formula, system, functional, remark, result
amorphous GaZnO_x (Ga/Zn = 1/2), "Ga atom (bonded to 4 O at 1.83 to 1.87 Å) (the 3rd highest in coupling of 3 such), pristine, quenched model 5", r2SCAN with semicore states, "such values missed their lab check; a learned potential made the glass; the sign means little, as η is near 1", ⁷¹Ga C_Q -9.7 MHz
amorphous Ga2O3, "Ga atom (bonded to 5 O; 3.73 Å from the defect) at interstitial H (charge +1; as a hydroxyl; nearest metals Ga at 2.4 Å, Ga at 2.5 Å, Ga at 2.7 Å, Ga at 3.0 Å and Ga at 3.5 Å)", LAK on r2SCAN geometries, such values missed their lab check; a learned potential made the glass; includes a lasting rearrangement of the glass, ⁷¹Ga C_Q -25.9 MHz
a-In–Ga–Zn–O with cation ratio In:Ga:Zn = 2:3:1, "Ga atom (neighbours O at 1.80, 1.87, 1.87 and 1.88 Å; nearest metal Ga at 3.15 Å; 2.41 Å from the defect) at interstitial H (charge +1; as a hydroxyl; nearest metals Zn at 2.3 Å, Zn at 2.4 Å, Ga at 2.4 Å, Ga at 2.5 Å and In at 3.0 Å)", r2SCAN meta-GGA, "such values missed their lab check; a learned potential made the glass; the sign means little, as η is near 1", ⁷¹Ga C_Q -19.9 MHz; quadrupole asymmetry parameter η 0.96
a-In–Ga–Zn–O with cation ratio In:Ga:Zn = 1:3:6, "Ga atom (bonded to 4 O; 2.88 Å from the defect) at interstitial H (charge +1; as a hydroxyl; nearest metals Zn at 2.3 Å, Zn at 2.4 Å, Ga at 2.5 Å, Zn at 2.6 Å and Ga at 2.7 Å)", r2SCAN meta-GGA, such values missed their lab check; a learned potential made the glass, ⁷¹Ga C_Q 11.1 MHz; quadrupole asymmetry parameter η 0.57
amorphous GaZnO_x (Ga/Zn = 5/1), "Ga atom (bonded to 5 O at 1.86 to 2.02 Å), pristine, quenched model 7", r2SCAN with semicore states, such values missed their lab check; a learned potential made the glass, ⁷¹Ga C_Q 9.9 MHz
amorphous Ga-Zn oxide (Ga:Zn = 2:1), "Ga atom (bonded to 4 O and 1 H; to 4 O without the defect; 1.51 Å from the defect) at an O vacancy holding one H (charge -1; as H on metal; the missing O was bonded to 3 Ga; nearest metals Ga at 1.5 Å, Ga at 2.0 Å, Zn at 2.7 Å, Ga at 2.8 Å and Zn at 3.4 Å)", r2SCAN meta-GGA, such values missed their lab check; a learned potential made the glass; metals trap two of the electrons, ⁷¹Ga C_Q 7.2 MHz; quadrupole asymmetry parameter η 0.47
a-In–Ga–Zn–O with cation ratio In:Ga:Zn = 1:2:1, "Ga atom (bonded to 4 O; 3.05 Å from the defect) at an O vacancy holding one H (charge +1; as H on metal; the missing O was bonded to 1 In and 2 Ga; nearest metals Ga at 1.8 Å, In at 2.3 Å, Zn at 2.8 Å, Zn at 2.8 Å and Zn at 3.1 Å)", r2SCAN meta-GGA, such values missed their lab check; a learned potential made the glass, ⁷¹Ga C_Q 8.2 MHz; quadrupole asymmetry parameter η 0.88
a-In–Ga–Zn–O with cation ratio In:Ga:Zn = 3:2:1, "Ga atom (bonded to 5 O; 2.84 Å from the defect) at interstitial H (charge -1; as H on metal; nearest metals Ga at 1.7 Å, Ga at 1.9 Å, Ga at 2.8 Å, Ga at 2.9 Å and In at 3.3 Å)", LAK on r2SCAN geometries, such values missed their lab check; a learned potential made the glass; usually not the lowest form at this charge, ⁷¹Ga C_Q 13.8 MHz
InGaZnO4 with an amorphous structure, "Ga atom (bonded to 5 O; 3.89 Å from the defect) at an O vacancy with one H 2.7 Å away (charge -1; as H on metal; the missing O was bonded to 1 In and 3 Zn; the metals nearest to the vacant site are In at 1.4 Å, Zn at 2.2 Å, Zn at 2.4 Å, Zn at 3.0 Å and In at 3.2 Å)", HSE06 on r2SCAN geometries, "such values missed their lab check; a learned potential made the glass; metals trap two of the electrons, and in HSE06 such forms are almost never as stable as charge +1; includes a lasting rearrangement of the glass", ⁷¹Ga C_Q 10.1 MHz
a-In–Ga–Zn–O with cation ratio In:Ga:Zn = 2:1:1, "Ga atom (bonded to 4 O; 3.14 Å from the defect) at interstitial H (charge -1; as a hydroxyl; nearest metals Ga at 2.4 Å, In at 2.5 Å, Ga at 2.7 Å, Zn at 2.7 Å and In at 2.7 Å)", LAK on r2SCAN geometries, "such values missed their lab check; a learned potential made the glass; metals trap two of the electrons, and in HSE06 such forms are almost never as stable as charge +1; includes a lasting rearrangement of the glass", ⁷¹Ga C_Q -16.3 MHz
amorphous In-Ga-Zn oxide (In:Ga:Zn = 5:1:3), "Ga atom (bonded to 4 O; 3.62 Å from the defect) at an O vacancy (charge 0; the missing O was bonded to 3 In and 1 Zn; nearest metals Zn at 1.7 Å, In at 2.0 Å, In at 2.2 Å, In at 2.8 Å and Zn at 3.0 Å)", r2SCAN meta-GGA, such values missed their lab check; a learned potential made the glass; it may ionize in a larger cell, ⁷¹Ga C_Q -20.8 MHz; quadrupole asymmetry parameter η 0.66
amorphous InGaO_x (In/Ga = 1/5), "Ga atom (bonded to 6 O at 1.95 to 2.15 Å), pristine, quenched model 8", LAK on r2SCAN geometries, such values missed their lab check; a learned potential made the glass, ⁷¹Ga C_Q -7.6 MHz
amorphous In-Ga oxide (In:Ga = 1:1), "Ga atom (bonded to 4 O; 2.29 Å from the defect) at an O vacancy holding one H (charge -1; as H on metal; the missing O was bonded to 2 In and 1 Ga; nearest metals Ga at 1.5 Å, In at 1.8 Å, In at 2.3 Å, Ga at 3.0 Å and Ga at 3.3 Å)", HSE06 on r2SCAN geometries, "such values missed their lab check; a learned potential made the glass; it may ionize in a larger cell; metals trap two of the electrons, and in HSE06 such forms are almost never as stable as charge +1", ⁷¹Ga C_Q 8.3 MHz
a-In–Ga–Zn–O with cation ratio In:Ga:Zn = 1:4:1, "Ga atom (bonded to 4 O at 1.81 to 1.91 Å), pristine, quenched model 5", LAK on r2SCAN geometries, such values missed their lab check; a learned potential made the glass, ⁷¹Ga C_Q 19.0 MHz
amorphous In-Ga oxide (In:Ga = 3:1), "Ga atom (bonded to 4 O; 3.95 Å from the defect) at interstitial H (charge +1; as a hydroxyl; nearest metals Ga at 2.4 Å, In at 2.6 Å, In at 2.7 Å, In at 3.4 Å and In at 3.6 Å)", LAK on r2SCAN geometries, "such values missed their lab check; a learned potential made the glass; the sign means little, as η is near 1", ⁷¹Ga C_Q -19.3 MHz
amorphous InGaO_x (In/Ga = 1/2), "Ga atom (bonded to 5 O at 1.89 to 2.05 Å), pristine, quenched model 7", LAK on r2SCAN geometries, such values missed their lab check; a learned potential made the glass, ⁷¹Ga C_Q 11.3 MHz
amorphous GaZnO_x (Ga/Zn = 1/1), "Ga atom (with a share of the trapped electrons; neighbours O at 1.87, 1.93 and 1.97 Å; nearest metal Ga at 2.58 Å; 2.96 Å from the defect) at interstitial H (charge -1; as a hydroxyl; nearest metals Zn at 2.6 Å, Ga at 2.6 Å, Zn at 2.7 Å, Zn at 2.8 Å and Ga at 2.9 Å)", r2SCAN meta-GGA, such values missed their lab check; a learned potential made the glass; metals trap two of the electrons, ⁷¹Ga C_Q 32.4 MHz; quadrupole asymmetry parameter η 0.43
a-In–Ga–Zn–O with cation ratio In:Ga:Zn = 1:1:2, "Ga atom (bonded to 4 O; 3.84 Å from the defect) at interstitial H (charge -1; as a hydroxyl; nearest metals Zn at 2.5 Å, Zn at 2.6 Å, Ga at 2.7 Å, In at 2.9 Å and Zn at 3.0 Å)", r2SCAN meta-GGA, "such values missed their lab check; a learned potential made the glass; metals trap two of the electrons, and in HSE06 such forms are almost never as stable as charge +1; includes a lasting rearrangement of the glass", ⁷¹Ga C_Q 10.9 MHz; quadrupole asymmetry parameter η 0.09
amorphous GaZnO_x (Ga/Zn = 1/5), "Ga atom (bonded to 4 O; 3.57 Å from the defect) at an O vacancy holding one H (charge +1; as H on metal; the missing O was bonded to 1 Ga and 3 Zn; nearest metals Ga at 1.8 Å, Zn at 2.1 Å, Zn at 2.6 Å, Zn at 2.8 Å and Ga at 3.2 Å)", LAK on r2SCAN geometries, "such values missed their lab check; a learned potential made the glass; the sign means little, as η is near 1", ⁷¹Ga C_Q 12.5 MHz
amorphous In-Ga oxide (In:Ga = 2:1), "Ga atom (bonded to 5 O; 3.04 Å from the defect) at an O vacancy holding one H (charge -1; as H on metal; the missing O was bonded to 1 In and 2 Ga; nearest metals In at 1.5 Å, Ga at 2.1 Å, Ga at 2.1 Å, In at 3.2 Å and Ga at 3.4 Å)", r2SCAN meta-GGA, "such values missed their lab check; a learned potential made the glass; the structure isn't a minimum in HSE06; it may ionize in a larger cell; metals trap two of the electrons, and in HSE06 such forms are almost never as stable as charge +1", ⁷¹Ga C_Q 14.3 MHz; quadrupole asymmetry parameter η 0.55
a-In–Ga–Zn–O with cation ratio In:Ga:Zn = 3:1:1, "Ga atom (bonded to 5 O; 3.67 Å from the defect) at an O vacancy with one H 3.6 Å away (charge -1; as H on metal; the missing O was bonded to 3 In; the metals nearest to the vacant site are Ga at 1.7 Å, In at 1.7 Å, In at 2.3 Å, In at 3.1 Å and In at 3.1 Å)", LAK on r2SCAN geometries, "such values missed their lab check; a learned potential made the glass; it may ionize in a larger cell; metals trap two of the electrons, and in HSE06 such forms are almost never as stable as charge +1; the sign means little, as η is near 1", ⁷¹Ga C_Q 6.7 MHz